AuZrP2 (space group P4/nmm) was studied in HSE06 (remark: doubtful: it includes the strain energy of another functional's geometry), where its ΔH_f equals -0.63 eV per atom. CdSnSTe (space group R3m) was studied in PET-OMat-S (machine-learned potential), where its ΔH_f equals -0.35 eV per atom. CaNi2As2 (space group P4/nmm) was studied in r²SCAN, where its ΔH_f equals -0.73 eV per atom. Within PET-OMat-S+D3(BJ) (machine-learned potential), CaSnS2 (space group Imma) is found to have a modulus of rigidity (Hill average) of 32.42 GPa, a VRH Young's modulus of 82.52 GPa, a Γ-point frequency of the computational cell's topmost phonon branch of 243.2 cm⁻¹, an energy relative to the P4/mmm ordering of 17.95 meV/atom, an isotropic Poisson ratio (VRH) of 0.273 and a longitudinal sound speed in the polycrystalline material of 5.134 km/s. Within CHGNet 0.3.0 (machine-learned potential), RuCu3Ga5 (space group I-4m2) (remark: doubtful: it relaxed to a cell whose proportions differ from the given one's by over 8%) is found to have a volume per atom of 16.3 Å³/atom. Ir3NiCu2 (space group P4mm) was studied in r2SCAN-L (remark: doubtful: it includes the strain energy of another functional's geometry), where its ΔH_f equals 0.07 eV per atom. Pb3ZnS4 (space group R-3m) was studied in PBEsol, where its calculated band gap equals 0.00 eV. Within SevenNet-l3i5+D3(BJ) (machine-learned potential), C4H12Br4FeP (space group F-43m) ((001) in-plane biaxial strain of +1%) (remark: without LO-TO splitting) is found to have a highest Γ-point phonon frequency of 3046 cm⁻¹.